Mg19OsS20 [R-3m]
functional: r2SCAN+rVV10
ΔHf: -1.6 eV atom⁻¹

orthorhombic Y11Ga20TiO48 [F222, #22]
functional: PBEsol
ΔHf: -2.6 eV atom⁻¹

tetragonal Hf2RuTe2 [I4/mmm, #139]
functional: r2SCAN+rVV10
ΔHf: -0.6 eV atom⁻¹

orthorhombic Sr15Ti16GeO48 [Fmm2, #42]
functional: r2SCAN
ΔHf: -3.4 eV atom⁻¹